{"compound": "Si2CN4", "space_group": "Aea2", "system": "S on N's site, on the 8b site with 1 C neighbours at a mean 1.21 Å", "method": "DD-RSH-CAM", "remark": "this method missed its lab check on levels", "zero-phonon energy for electron capture at a centre of charge +1 [eV]": 3.87, "lattice reorganization energy λ (e⁻ capture, initial q = +1) [eV]": 1.59, "avg. phonon energy (e⁻ capture at q = +1) [meV]": 119, "lower bound on the electron–phonon coupling strength (Huang–Rhys S) for electron capture at defect charge +1": 13.3, "classical NMP barrier (e⁻ capture, initial charge state +1) [eV]": 0.81, "peak photon energy emitted if electron capture by the +1 charge state is radiative [eV]": 2.28}
{"compound": "2H-WSe2", "space_group": "P63/mmc", "system": "Rh on W's site", "method": "r2SCAN+rVV10 with HSE06 band edges", "zero-phonon energy for hole capture at a centre of charge -1 [eV]": 0.81, "relaxation energy for hole capture in charge state -1 [eV]": 0.11, "average vibrational quantum for hole capture by a center of charge -1 [meV]": 15, "classical activation barrier to radiationless hole capture at a centre of charge -1 [eV]": 1.18, "photoluminescence linewidth at 300 K for recombination of a valence-band hole with the defect in charge state -1 [eV]": 0.18}
{"compound": "rutile titania", "space_group": "No. 136", "system": "B interstitial (B_{i})", "method": "DD-RSH-CAM", "remark": "a lower state may be missing; this method missed its lab check on levels", "zero-phonon energy for hole capture at a centre of charge +2 [eV]": 3.37, "relaxation energy for hole capture in charge state +2 [eV]": 1.19, "average vibrational quantum for hole capture by a center of charge +2 [meV]": 83, "lower limit of the Huang-Rhys parameter for hole capture at q = +2": 14.5, "classical activation barrier to radiationless hole capture at a centre of charge +2 [eV]": 1.00, "emission peak energy for radiative hole capture in charge state +2 [eV]": 2.18}
{"compound": "sapphire (aluminum oxide)", "system": "As on the O site (As_{O})", "method": "DD-RSH-CAM", "remark": "this method missed its lab check on levels", "zero-phonon energy for hole capture at a centre of charge -1 [eV]": 5.86, "relaxation energy for hole capture in charge state -1 [eV]": 1.16, "average vibrational quantum for hole capture by a center of charge -1 [meV]": 86, "lower limit of the Huang-Rhys parameter for hole capture at q = -1": 13.5, "classical activation barrier to radiationless hole capture at a centre of charge -1 [eV]": 4.74, "emission peak energy for radiative hole capture in charge state -1 [eV]": 4.69}
{"compound": "Al7BN8", "space_group": "No. 8", "system": "As interstitial (As_{i}), ordered alloy", "method": "HSE06 hybrid DFT", "remark": "a lower state may be missing; this method missed its lab check on levels", "zero-phonon energy for electron capture at a centre of charge +2 [eV]": 2.64, "lattice reorganization energy λ (e⁻ capture, initial q = +2) [eV]": 0.93, "avg. phonon energy (e⁻ capture at q = +2) [meV]": 89, "classical NMP barrier (e⁻ capture, initial charge state +2) [eV]": 0.78, "peak photon energy emitted if electron capture by the +2 charge state is radiative [eV]": 1.71, "full width at half maximum of the emission band at 300 K for electron capture at charge +2 [eV]": 0.70}
{"compound": "4H-silicon carbide", "space_group": "No. 186", "system": "Mg on the Si site (Mg_{Si}), site 2a, first coordination shell 4 × C, average site–C distance 1.88 Å", "method": "HSE06 hybrid DFT", "remark": "a lower state may be missing", "zero-phonon energy for electron capture at a centre of charge -1 [eV]": 1.94, "lattice reorganization energy λ (e⁻ capture, initial q = -1) [eV]": 0.40, "avg. phonon energy (e⁻ capture at q = -1) [meV]": 82, "lower bound on the electron–phonon coupling strength (Huang–Rhys S) for electron capture at defect charge -1": 4.8, "classical NMP barrier (e⁻ capture, initial charge state -1) [eV]": 1.50, "peak photon energy emitted if electron capture by the -1 charge state is radiative [eV]": 1.54}
{"compound": "ScAl7N8", "space_group": "No. 8", "system": "Si on the Al site (Si_{Al}), ordered-alloy cell, site 4b, N coordination number 4, mean interatomic distance to these N atoms 1.89 Å", "method": "DD-RSH-CAM", "remark": "a lower state may be missing; a charge may not be stable; this method missed its lab check on levels", "zero-phonon energy for hole capture at a centre of charge 0 [eV]": 5.75, "relaxation energy for hole capture in charge state 0 [eV]": 1.27, "average vibrational quantum for hole capture by a center of charge 0 [meV]": 77, "lower limit of the Huang-Rhys parameter for hole capture at q = 0": 16.4, "classical activation barrier to radiationless hole capture at a centre of charge 0 [eV]": 3.96, "emission peak energy for radiative hole capture in charge state 0 [eV]": 4.48}
{"compound": "3R-molybdenum disulphide", "system": "Na on the Mo site (Na_{Mo})", "method": "r2SCAN+rVV10 with HSE06 band edges", "zero-phonon energy for hole capture at a centre of charge -2 [eV]": 0.86, "relaxation energy for hole capture in charge state -2 [eV]": 0.04, "photoluminescence linewidth at 300 K for recombination of a valence-band hole with the defect in charge state -2 [eV]": 0.11}
{"compound": "monoclinic arsenic selenide", "system": "Si on the Se site (Si_{Se}), 4e Wyckoff site, 2 As neighbours, mean distance 2.43 Å", "method": "r2SCAN+rVV10 with HSE06 band edges", "remark": "a charge may not be stable", "zero-phonon energy for hole capture at a centre of charge -1 [eV]": 1.11, "relaxation energy for hole capture in charge state -1 [eV]": 0.59, "average vibrational quantum for hole capture by a center of charge -1 [meV]": 8, "lower limit of the Huang-Rhys parameter for hole capture at q = -1": 71.2, "classical activation barrier to radiationless hole capture at a centre of charge -1 [eV]": 0.11, "photoluminescence linewidth at 300 K for recombination of a valence-band hole with the defect in charge state -1 [eV]": 0.41}
{"compound": "cristobalite-like GeSe2", "space_group": "I-42d", "system": "Fe on Ge's site", "method": "HSE06 hybrid DFT", "remark": "this method missed its lab check on levels", "zero-phonon energy for hole capture at a centre of charge -2 [eV]": 1.75, "relaxation energy for hole capture in charge state -2 [eV]": 0.19, "average vibrational quantum for hole capture by a center of charge -2 [meV]": 31, "lower limit of the Huang-Rhys parameter for hole capture at q = -2": 6.3, "classical activation barrier to radiationless hole capture at a centre of charge -2 [eV]": 3.09, "emission peak energy for radiative hole capture in charge state -2 [eV]": 1.55}
{"compound": "fluorite cerium dioxide", "system": "Ta interstitial (Ta_{i})", "method": "r2SCAN with HSE06 band edges", "remark": "a lower state may be missing; an unsure finite-size correction", "zero-phonon energy for hole capture at a centre of charge +3 [eV]": 2.02, "relaxation energy for hole capture in charge state +3 [eV]": 0.49, "average vibrational quantum for hole capture by a center of charge +3 [meV]": 53, "lower limit of the Huang-Rhys parameter for hole capture at q = +3": 9.3, "classical activation barrier to radiationless hole capture at a centre of charge +3 [eV]": 1.19, "photoluminescence linewidth at 300 K for recombination of a valence-band hole with the defect in charge state +3 [eV]": 0.43}
{"compound": "cassiterite (stannic oxide)", "system": "Ba on the Sn site (Ba_{Sn})", "method": "r2SCAN with HSE06 band edges", "zero-phonon energy for electron capture at a centre of charge 0 [eV]": 1.81, "lattice reorganization energy λ (e⁻ capture, initial q = 0) [eV]": 0.51, "avg. phonon energy (e⁻ capture at q = 0) [meV]": 54, "lower bound on the electron–phonon coupling strength (Huang–Rhys S) for electron capture at defect charge 0": 9.4, "classical NMP barrier (e⁻ capture, initial charge state 0) [eV]": 0.83, "full width at half maximum of the emission band at 300 K for electron capture at charge 0 [eV]": 0.44}
{"compound": "rhombohedral BTO", "space_group": "No. 160", "system": "Al interstitial (Al_{i})", "method": "HSE06 hybrid DFT", "remark": "a lower state may be missing; this method missed its lab check on levels", "zero-phonon energy for hole capture at a centre of charge +2 [eV]": 3.38, "relaxation energy for hole capture in charge state +2 [eV]": 1.13, "average vibrational quantum for hole capture by a center of charge +2 [meV]": 79, "lower limit of the Huang-Rhys parameter for hole capture at q = +2": 14.3, "classical activation barrier to radiationless hole capture at a centre of charge +2 [eV]": 1.13, "emission peak energy for radiative hole capture in charge state +2 [eV]": 2.25}
{"compound": "diamond (carbon)", "system": "substitutional Ir atom (Ir_{C})", "method": "HSE06 hybrid DFT", "zero-phonon energy for hole capture at a centre of charge 0 [eV]": 3.19, "relaxation energy for hole capture in charge state 0 [eV]": 0.31, "average vibrational quantum for hole capture by a center of charge 0 [meV]": 95, "lower limit of the Huang-Rhys parameter for hole capture at q = 0": 3.2, "classical activation barrier to radiationless hole capture at a centre of charge 0 [eV]": 6.76, "emission peak energy for radiative hole capture in charge state 0 [eV]": 2.88}
{"compound": "orthorhombic antimony triselenide", "space_group": "No. 62", "system": "B on the Sb site (B_{Sb}), 4c site, 6-fold coordinated by selenium, average site–Se distance 2.95 Å", "method": "r2SCAN+rVV10 with HSE06 band edges", "remark": "a lower state may be missing", "zero-phonon energy for hole capture at a centre of charge -2 [eV]": 0.86, "relaxation energy for hole capture in charge state -2 [eV]": 0.52, "average vibrational quantum for hole capture by a center of charge -2 [meV]": 8, "lower limit of the Huang-Rhys parameter for hole capture at q = -2": 65.9, "classical activation barrier to radiationless hole capture at a centre of charge -2 [eV]": 0.05}
{"compound": "Cu2O", "space_group": "Pn-3m", "system": "interstitial Ni", "method": "HSE06 hybrid DFT", "remark": "a lower state may be missing; this method missed its lab check on levels", "zero-phonon energy for hole capture at a centre of charge 0 [eV]": 1.07, "relaxation energy for hole capture in charge state 0 [eV]": 0.28, "emission peak energy for radiative hole capture in charge state 0 [eV]": 0.78, "photoluminescence linewidth at 300 K for recombination of a valence-band hole with the defect in charge state 0 [eV]": 0.30}
{"compound": "boron nitride (BN)", "space_group": "No. 216", "system": "O interstitial (O_{i})", "method": "r2SCAN with HSE06 band edges", "remark": "a lower state may be missing", "zero-phonon energy for electron capture at a centre of charge +1 [eV]": 4.18, "lattice reorganization energy λ (e⁻ capture, initial q = +1) [eV]": 0.58, "avg. phonon energy (e⁻ capture at q = +1) [meV]": 148, "lower bound on the electron–phonon coupling strength (Huang–Rhys S) for electron capture at defect charge +1": 3.9, "classical NMP barrier (e⁻ capture, initial charge state +1) [eV]": 5.54, "full width at half maximum of the emission band at 300 K for electron capture at charge +1 [eV]": 0.69}
{"compound": "beta-Si3N4", "space_group": "P63/m", "system": "interstitial B", "method": "r2SCAN with HSE06 band edges", "remark": "a lower state may be missing; the guest may have taken a host atom's site", "zero-phonon energy for hole capture at a centre of charge 0 [eV]": 3.46, "relaxation energy for hole capture in charge state 0 [eV]": 1.02, "average vibrational quantum for hole capture by a center of charge 0 [meV]": 57, "lower limit of the Huang-Rhys parameter for hole capture at q = 0": 17.9, "classical activation barrier to radiationless hole capture at a centre of charge 0 [eV]": 1.45, "photoluminescence linewidth at 300 K for recombination of a valence-band hole with the defect in charge state 0 [eV]": 0.63}
{"compound": "zirconium dioxide (ZrO2)", "space_group": "No. 137", "system": "Re on the Zr site (Re_{Zr})", "method": "r2SCAN with HSE06 band edges", "zero-phonon energy for electron capture at a centre of charge +2 [eV]": 3.10, "lattice reorganization energy λ (e⁻ capture, initial q = +2) [eV]": 0.96, "avg. phonon energy (e⁻ capture at q = +2) [meV]": 74, "classical NMP barrier (e⁻ capture, initial charge state +2) [eV]": 1.20, "full width at half maximum of the emission band at 300 K for electron capture at charge +2 [eV]": 0.66}
{"compound": "trigonal tellurium", "system": "N interstitial (N_{i})", "method": "DD-RSH-CAM", "remark": "an unsure finite-size correction; a lower state may be missing; this method missed its lab check on levels", "zero-phonon energy for electron capture at a centre of charge 0 [eV]": 0.27}
{"compound": "normal spinel magnesium aluminum oxide", "system": "Be on the Al site (Be_{Al})", "method": "HSE06 hybrid DFT", "remark": "a lower state may be missing; not checked against measurements", "zero-phonon energy for electron capture at a centre of charge 0 [eV]": 5.77, "lattice reorganization energy λ (e⁻ capture, initial q = 0) [eV]": 1.38, "avg. phonon energy (e⁻ capture at q = 0) [meV]": 77, "lower bound on the electron–phonon coupling strength (Huang–Rhys S) for electron capture at defect charge 0": 17.9, "classical NMP barrier (e⁻ capture, initial charge state 0) [eV]": 3.51, "peak photon energy emitted if electron capture by the 0 charge state is radiative [eV]": 4.39}
{"compound": "greenockite (cadmium sulphide)", "system": "Sn on the Cd site (Sn_{Cd})", "method": "HSE06 hybrid DFT", "remark": "a charge may not be stable", "zero-phonon energy for hole capture at a centre of charge +1 [eV]": 1.46, "relaxation energy for hole capture in charge state +1 [eV]": 0.69, "average vibrational quantum for hole capture by a center of charge +1 [meV]": 33, "lower limit of the Huang-Rhys parameter for hole capture at q = +1": 20.8, "classical activation barrier to radiationless hole capture at a centre of charge +1 [eV]": 0.21, "emission peak energy for radiative hole capture in charge state +1 [eV]": 0.76}
{"compound": "B3 aluminium phosphide", "system": "Co on the Al site (Co_{Al})", "method": "HSE06 hybrid DFT", "remark": "this method missed its lab check on levels", "zero-phonon energy for electron capture at a centre of charge 0 [eV]": 1.76, "lattice reorganization energy λ (e⁻ capture, initial q = 0) [eV]": 0.18, "avg. phonon energy (e⁻ capture at q = 0) [meV]": 45, "lower bound on the electron–phonon coupling strength (Huang–Rhys S) for electron capture at defect charge 0": 4.0, "classical NMP barrier (e⁻ capture, initial charge state 0) [eV]": 3.46, "peak photon energy emitted if electron capture by the 0 charge state is radiative [eV]": 1.58}
{"compound": "c-indium(III) oxide", "system": "Ag on the In site (Ag_{In}), 24d Wyckoff site with 6 oxygen neighbors, average site–O distance 2.19 Å", "method": "HSE06 hybrid DFT", "zero-phonon energy for electron capture at a centre of charge +1 [eV]": 1.87, "lattice reorganization energy λ (e⁻ capture, initial q = +1) [eV]": 0.80, "avg. phonon energy (e⁻ capture at q = +1) [meV]": 51, "lower bound on the electron–phonon coupling strength (Huang–Rhys S) for electron capture at defect charge +1": 15.7, "classical NMP barrier (e⁻ capture, initial charge state +1) [eV]": 0.36, "peak photon energy emitted if electron capture by the +1 charge state is radiative [eV]": 1.07}